DFT results

With HSE12s, we obtain for a Sn$_\text{V}$ center in body-centered cubic V (1 of 32 replaced) a density of states within about 0.4 eV of the Fermi level of 1.142 states/eV per atom.
With OFR2, we obtain for Sc substituting for Fe in bcc Fe (Im-3m) (1 in 32) a density of states within about 0.4 eV of the Fermi level of 1.118 states/eV per atom, a spin polarisation near the Fermi level of -2.65 %, a net spin moment of the cell of 70.59 μB and a largest spin moment on one atom of 2.403 μB.
With optB88-vdW, we obtain for Lu substituting for La in NaLaFeWO6 (P21) (1 in 4) a density of states within about 0.4 eV of the Fermi level of 0.291 states/eV per atom, a spin polarisation near the Fermi level of -99.95 %, a net spin moment of the cell of 16 μB and a largest spin moment on one atom of 3.613 μB.
Calculations on a neutral Va$_\text{V}$ center in TiAlV$_{2}$C$_{4}$ (P-1) (supercell of 32 atoms) with r2SCAN meta-GGA yield a density of states within about 0.4 eV of the Fermi level of 0.275 states/eV per atom.
Calculations on a neutral Vac$_\text{Ti}$ center in TiCo$_{2}$Pt (P4/mmm) (supercell of 32 atoms) with r2SCAN meta-GGA yield a density of states within about 0.4 eV of the Fermi level of 0.602 states/eV per atom, a spin polarisation near the Fermi level of -79.89 %, a net spin moment of the cell of 18.19 μB and a largest spin moment on one atom of 1.689 μB.
Calculations on HfIrCu$_{4}$ (F-43m) with PBEsol+SOC yield a density of states within about 0.4 eV of the Fermi level of 0.610 states/eV per atom.
Calculations on a Zr$_\text{Ti}$ center (site 2 of 3) in Ti$_{3}$VO$_{6}$ (Pm) (1 of 9 replaced) with GGA-PBEsol yield a density of states within about 0.4 eV of the Fermi level of 0.476 states/eV per atom, a spin polarisation near the Fermi level of -0.85 %, a net spin moment of the cell of 2.6 μB and a largest spin moment on one atom of 1.333 μB.
Calculations on a Pt$_\text{Ni}$ center (next to 4 Co and 4 Ni) in Y$_{2}$Co$_{5}$Ni$_{5}$ (Pmmm) (1 of 10 replaced) with GGA-PBEsol yield a density of states within about 0.4 eV of the Fermi level of 1.239 states/eV per atom, a spin polarisation near the Fermi level of -51.59 %, a net spin moment of the cell of 16.83 μB and a largest spin moment on one atom of 1.521 μB.
With v2-sregTM, we obtain for In5GaS8 (I-4) a density of states within about 0.4 eV of the Fermi level of 0.252 states/eV per atom.
With r2SCAN meta-GGA, we obtain for In substituting for Al (site 1 of 3) in MnAl6 (Cmcm) (1 in 24) a density of states within about 0.4 eV of the Fermi level of 0.319 states/eV per atom.
Calculations on a Sc$_\text{La}$ center in LTO La$_{2}$CuO$_{4}$ (1 of 8 replaced) with DFT-LDA yield a density of states within about 0.4 eV of the Fermi level of 0.165 states/eV per atom.
With GGA-PBEsol, we obtain for a Li$_\text{Ti}$ center in C15 TiCr$_{2}$ (1 of 8 replaced) a density of states within about 0.4 eV of the Fermi level of 0.888 states/eV per atom.
With r2SCAN+SOC, we obtain for In substituting for Zn in Ba4Mg3Zn (P4/mmm) (1 in 4) a density of states within about 0.4 eV of the Fermi level of 0.885 states/eV per atom.
Calculations on a neutral Fr$_\text{i}$ center in Fr$_{2}$WF$_{6}$ (Fm-3m) (supercell of 36 atoms) with GGA-PBEsol (remark: doubtful: the average over energy may be far from the value at the Fermi level itself, and can even change the other way) yield a density of states within about 0.4 eV of the Fermi level of 0.906 states/eV per atom.
Calculations on WP2 (Cmc21) with TASK yield a density of states within about 0.4 eV of the Fermi level of 0.153 states/eV per atom.
Calculations on a neutral Cu$_\text{Mg}$ center in MgPtCu$_{4}$ (F-43m) (supercell of 24 atoms) with HSE06 hybrid DFT yield a density of states within about 0.4 eV of the Fermi level of 0.274 states/eV per atom.
With r2SCAN+SOC, we obtain for a neutral Ga$_\text{Co}$ center in Co$_{2}$Ga$_{3}$ (P-3m1) (supercell of 30 atoms) a density of states within about 0.4 eV of the Fermi level of 0.658 states/eV per atom.
Calculations on a Ca$_\text{Nb}$ center in 2H-NbSe$_{2}$ (1 of 8 replaced) with HSE06+D3(BJ) (remark: doubtful: the cells may differ in a second way, such as a distortion that only some of them made, so their differences needn't come from the stated change) yield a density of states within about 0.4 eV of the Fermi level of 0.431 states/eV per atom.
With r2SCAN meta-GGA, we obtain for Cr$_{5}$S$_{8}$ (C2/m) (remark: not the ground state) a density of states within about 0.4 eV of the Fermi level of 0.288 states/eV per atom, a spin polarisation near the Fermi level of 94.55 % and a largest spin moment on one atom of 2.960 μB.
With r2SCAN+rVV10, we obtain for a Co$_\text{Pd}$ center in VPd$_{3}$ (Pm-3m) (1 of 24 replaced) (remark: doubtful: the cells may be in different spin or electronic states, so their differences needn't come from the stated change) a density of states within about 0.4 eV of the Fermi level of 0.886 states/eV per atom, a spin polarisation near the Fermi level of 52.08 % and a largest spin moment on one atom of 2.059 μB.
Calculations on a C$_\text{S}$ center in TiS (P-6m2) (1 of 27 replaced) with r2SCAN+SOC yield a density of states within about 0.4 eV of the Fermi level of 0.402 states/eV per atom.
Calculations on Hf substituting for Zr in Zr2Ti2VN5 (R-3m) (1 in 8) with OFR2 (remark: doubtful: the cells may differ in a second way, such as a distortion that only some of them made, so their differences needn't come from the stated change) yield a density of states within about 0.4 eV of the Fermi level of 0.456 states/eV per atom.
Calculations on a neutral S vacancy (site 5 of 6) in Ta3WS6Te2 (P1) (24-atom cell) with HSE06+D3(BJ) yield a density of states within about 0.4 eV of the Fermi level of 0.383 states/eV per atom.
With GGA-PBEsol, we obtain for Sn-site vanadium in niggliite (PtSn) (1 of 16 replaced) a density of states within about 0.4 eV of the Fermi level of 0.468 states/eV per atom, a spin polarisation near the Fermi level of 18.95 %, a net spin moment of the cell of 1.951 μB and a largest spin moment on one atom of 1.736 μB.
With OFR2, we obtain for La substituting for Ca in CaPtSiGe2 (I4mm) (20% La) a density of states within about 0.4 eV of the Fermi level of 0.317 states/eV per atom.
Calculations on MgZrRh (Pnma) with DFT-LDA yield a density of states within about 0.4 eV of the Fermi level of 0.625 states/eV per atom.
Calculations on Zr4Ni7Ge6 (Im-3m) with DFT-LDA yield a density of states within about 0.4 eV of the Fermi level of 0.775 states/eV per atom.
Calculations on Ti$_{4}$Ru$_{5}$Si (P4/mmm) with GGA-PBEsol yield a density of states within about 0.4 eV of the Fermi level of 0.254 states/eV per atom.
Calculations on a Mn$_\text{Ru}$ center (14-fold site) in Ru$_{2}$PtNiAl$_{4}$ (P4mm) (1 of 8 replaced) with HSE06 hybrid DFT (remark: doubtful) yield a density of states within about 0.4 eV of the Fermi level of 0.251 states/eV per atom and a net spin moment of the cell of 4.084 μB.
With r2SCAN+rVV10, we obtain for Pt$_{4}$SSe$_{5}$Te$_{2}$ (P3m1) a density of states within about 0.4 eV of the Fermi level of 0.289 states/eV per atom.
Calculations on Nb substituting for Ta in TaCu2 (P6/mmm) (1 in 12) with r2SCAN+SOC yield a density of states within about 0.4 eV of the Fermi level of 0.322 states/eV per atom.
With WC, we obtain for CuPd$_{4}$O$_{8}$ (R3m) a density of states within about 0.4 eV of the Fermi level of 0.514 states/eV per atom and a largest spin moment on one atom of 0.000 μB.